ωB97X-D3(BJ) predicts that an intermediate minimum on the potential energy surface for the gas-phase ligand exchange TaBr<sub>5</sub> + BH<sub>3</sub> → TaHBr<sub>4</sub> + BH<sub>2</sub>Br (singlet state, after bond formation but before bond cleavage) has a S − ΣS(free reactants) at 298 K, 1 bar of -145.1 J/(mol K), an additional inter-reactant Ta–B bond distance of 2.74 Å, a Mayer bond index of the additional Ta–B bond joining the two reactants of 0.20 and a sum of Hirshfeld charges on the atoms of the first reactant of 0.20 e.